Computed values

DFT (r2SCAN) predicts that TbAg2Si2 in I4/mmm has a mean density of states in a window of roughly ±0.4 eV centred on EF of 0.806 states/eV per atom, a spin polarization around the Fermi energy of -71.86 % and a largest atomic spin magnetic moment of 5.989 Bohr magnetons.

hybrid DFT (HSE06) predicts that a (100) film of CaNiPN (about 7 Å thick (on the ordered crystal's own axes), with Pb for the outermost Ca) (remark: doubtful: this k-mesh is coarse for a metal) has an electron work function of 3.34 eV.

DFT (r2SCAN) gives LuSeO3Cl in Pnma a V/N of 17.8 Å3/atom.

HISS+SOC gives the (1 0 0) surface of Zr2PtSi2 in P4/mbm (d_slab = 9.5 Å) a mean density of states in a window of roughly ±0.2 eV centred on EF of 0.337 states/eV per atom.

DFT (LDA) predicts that a neutral Ga vacancy (next to 3 N and 1 P) in Ga6N2P3As in P3m1 (48-atom cell) (remark: doubtful) has a total magnetization of the cell of 0.000 Bohr magnetons and a largest atomic spin magnetic moment of 0.000 Bohr magnetons.

hybrid DFT (HSE06) gives the (110) surface of MgMnAu2 in Fm-3m (6.8 Å film) a total magnetic moment per atom of 1.18 μB/atom.

hybrid DFT (HSE06) predicts that a neutral Gd vacancy (V_{Gd}) in hexagonal GdH3 in P-3c1 (24-atom cell, Gd-rich growth conditions) (remark: doubtful: it includes the strain energy of another functional's geometry) has a formation enthalpy of 7.51 eV.

DFT (r2SCAN) predicts that the (0 0 1) surface of K2SnBr4 in C2/m (d_slab = 15.7 Å) has an ionization potential (IP) of 5.34 eV.

rVV10 predicts that a P atom occupying a Se lattice site (P_{Se}) (site 6 of 9) in Ti2Sn3SSe9 in P1 (substitution level 1/18) has a cell parameter a of 3.760 Å, a length of lattice vector b of 6.998 Å, a c of 14.76 Å, a doped-site bond distance d_avg, averaged over the 3 nearest neighbours of 2.653 Å and a change in cell volume per atom of -1.276 %.

DFT (r2SCAN) predicts that Al2GeTe in I-42d has a harmonic mean of the directional hole effective masses of 0.233 mₑ.

EAM (force field) gives Fe3CoNi12 in P4/mmm a G_VRH of 72.53 GPa, a Young's modulus (Voigt–Reuss–Hill average) of 189.7 GPa, a C11 of 211.5 GPa, a C12 of 141.1 GPa, a C13 of 141.4 GPa and a C33 of 210.8 GPa.

hybrid DFT (HSE06) predicts that Ba2Sc2O5 in Cm has a cell parameter a of 8.477 Å, a length of lattice vector b of 16.26 Å and a c of 5.928 Å.